Computed values

| formula | symmetry | system | theory | DOS within ~0.2 eV of EF [states/eV per atom] |
|---|---|---|---|---|
| Ni₃Ga₄ | C2/m | (001) facet, 9.3 Å film | WC | 0.542 |
| PtCoO₂ delafossite | - | (112̄0) facet, 5.7 Å film | PBE | 0.639 |